Compound & Space group & Case & Theory & Remark & Result \\
\hline
aluminium nitride (AlN) & - & interstitial hydrogen neighboring interstitial hydrogen ($\mathrm{H_{i}}$–$\mathrm{H_{i}}$), charge -1, spin 1/2, about C3v symmetry, nucleus: N with 4 Al at 1.84 to 1.92 Å, 2.14 Å from the atom with the most spin, mean of 3 alike & HSE06 hybrid DFT & this charge is never the stable one & ¹⁴N isotropic hyperfine coupling constant 19.4 MHz; ¹⁴N dipolar HFCC A$_{dip}$ (A∥ = A$_{iso}$ + 2A_dip) 4.67 MHz; ¹⁴N nuclear quadrupole coupling constant -0.53 MHz; quadrupolar asymmetry parameter η$_{Q}$ 0.74; Voronoi spin population of the atom 0.085 electrons; net s-electron spin within the atom's projector augmented-wave sphere 0.008 electrons \\
amorphous Si3N4 with 4.3 NH2 and 4.3 NH per nm² & - & reaction N-H* + Ru(EtCp)2 → N-Ru(EtCp)* + EtCpH (Ru(EtCp)2 = bis(ethylcyclopentadienyl)ruthenium) at a full inhibitor layer of methanesulfonic acid (bound by MeSO3H + NH2* → CH3SO3* + NH3; 3.4 per nm²), 1.16 nm² cell & optB88-vdW//r2SCAN+rVV10 & not checked against measurements; its edge-sharing tetrahedra may be unusually reactive; one patch of a glass that a learned potential made; the slab has a lower form & ΔE, separated reactants → adsorbed products 2.43 eV; energy of the separated products relative to the separated reactants 2.91 eV \\
amorphous TiO2 with 4.1 OH per nm² & - & tetrakis(dimethylamido)hafnium adsorbed on a full inhibitor layer of aniline (bound by aniline + OH* → C6H6N* + H2O; 2.7 per nm²), 1.46 nm² cell & r2SCAN+rVV10 & not checked against measurements; one patch of a glass that a learned potential made & adsorption energy for molecular (undissociated) adsorption, negative if favorable -2.31 eV \\
lone Re atom on a substrate-free h-BN monolayer having a single vacancy at an B site & - & at the relaxed adatom position & r2SCAN+rVV10 & - & atoms-in-molecules (AIM) charge on Re 1.29 e; μ_Re (Hirshfeld) 1.53 Bohr magnetons; spin moment of the whole cell (N↑ − N↓) 2 Bohr magnetons; shortest Re-N distance 1.89 Å \\
Re$_{3}$B & Cmcm & - & r2SCAN meta-GGA & not checked against measurements; the lattice has imaginary phonons at 295 K in one or more functionals & percentage Re s character of the projected density of states at the Fermi level 1 %; PDOS_Re-p(E$_{F}$)/ΣPDOS(E$_{F}$) 1 %; PDOS_Re-d(E$_{F}$)/ΣPDOS(E$_{F}$) 92 %; percentage B s character of the projected density of states at the Fermi level 1 %; PDOS_B-p(E$_{F}$)/ΣPDOS(E$_{F}$) 4 % \\
dimolybdenum nitride (Mo$_{2}$N) & I4$_{1}$/amd & solute Ru atoms, element-rich limits at μ$_{i}$ = μ$_{i}$(pure element) or where a vacancy formation energy reaches zero, other compounds neglected & r2SCAN meta-GGA & not checked against measurements; the host's order may not be its lowest; the perfect host can distort, which makes this less sure; a lower, rearranged form of the interstitial may be missing; a lower, disordered structure isn't counted; this route is in doubt & activation energy for interstitial diffusion at equilibrium under Mo-rich conditions, referenced to the most stable site 6.11 eV; activation energy for interstitial diffusion at equilibrium under N-rich conditions, referenced to the most stable site 6.13 eV \\
adsorbed (CH3)3In on a bare GaAs(110) surface & - & associative (non-dissociative) adsorption at 0.74 nm⁻² & r2SCAN+rVV10 & partly dissociated, with a bond stretched by over 18%; at best metastable, as a reacted form is lower in r2SCAN+rVV10 & shortest adsorbate–surface In–As distance 2.70 Å; shortest adsorbate–surface C–Ga distance 2.02 Å; largest In-C bond length change upon adsorption 0.569 Å \\
hydroxylated m-HfO$_{2}$($\bar{1}$11), OH_t = 2.3 nm⁻² and OH_br = 2.3 nm⁻² (t = terminal, br = bridging) & - & reaction (O)2HfCl2* + H2O → (O)2HfCl(OH)* + HCl (co-reactant's ligand exchange; following O-H* + HfCl4 → O-HfCl3* + HCl and then O-H* + O-HfCl3* → (O)2HfCl2* + HCl; the grafted Hf is bonded to two O of the surface), 1.31 nm² surface cell & r2SCAN+rVV10 & the reference surface relaxed to a lower form; the saddle covers only part of the step & R(H-Cl) in the transition-state geometry, new bond 1.83 Å; R(Hf-O) in the transition-state geometry, new bond 2.14 Å; d(O–H) at the TS (bond cleaved) 1.03 Å; R(Hf-Cl) in the transition-state geometry, shorter of the two bonds broken 2.65 Å; TS bond length of the longer of the two Hf–Cl bonds that are cleaved 3.54 Å; lower bound on the imaginary vibrational wavenumber of the transition state 61 cm⁻¹ \\
borophosphosilicate glass (BPSG) with 3 B and 2 P atoms per 14 Si atoms (Si$_{28}$B$_{6}$P$_{4}$O$_{75}$ cell) & - & one CO2 molecule, bottleneck ring of one model cell (8 Si, 1 B, 2 P, 11 O), center-to-nearest-atom distance 1.85 Å in the undisturbed glass, minimum contact distance 2.52 Å (C···O) & PBE0-D3(BJ) on r2SCAN+rVV10 geometries & not checked against measurements; the glass is a bond-switching model & bottleneck energy of the easiest permeation path through the glass, relative to the permeant in vacuum 0.49 eV; diffusion barrier (highest point on the lowest-barrier path through the glass, relative to the lowest-energy site) 0.76 eV \\
aqueous cleavage of the Si-Si bond of SiF-Si at a corner of a ten-atom cage cut from silicon and capped with H, as on a (111) face (a cluster model of silicon) by F⁻ & - & explicit solvation by 3 further H2O, 1 mol dm⁻³ etchant, by an associative mechanism & ωB97M-V/C-PCM//B3LYP-D4 & this method missed its lab check; in ωB97M-V/SMD it lies below a neighboring minimum, so is no barrier from that side & Gibbs free energy of the first transition state (Si-F bond formation) relative to the separated reactants at 25 °C 35.6 kJ mol⁻¹ \\
bare RuAl(110) & - & N atom (bonded to H, and to Al and 2 Ru of the surface) of intact adsorbed NH, coverage 1.00 per nm² & PBEsol ΔSCF on r2SCAN+rVV10 geometries & not checked against measurements & N 1s chemical shift from nitrogen bonded to 3 H in the free NH$_{3}$ molecule, vacuum-referenced by adding the adsorbate-free surface's work function -3.37 eV \\
gas-phase reaction Ru(cymene)(chd) → Ru(cyclo[C(CH3)CHCHC(CHCH3)CHCH])(chd) + CH3 & - & chd: 1,3-cyclohexadiene, cymene: p-cymene & a collision-limit estimate on r2SCAN-D4//PBE0-D3(BJ) with Lindemann falloff & not checked against measurements & common logarithm of an upper bound to k in s⁻¹ at 300 °C, N$_{2}$ bath gas at 100 Pa -6.4 \\